single Cu adatom on one pseudomorphic layer of Nb grown on Ta(110) | GGA-PBEsol (remark: the same calculation in r2SCAN+rVV10 missed its lab check on metal adatoms; the added element's arrangement is assumed) | adsorption energy relative to the free atom (negative = bound): -3.690 eV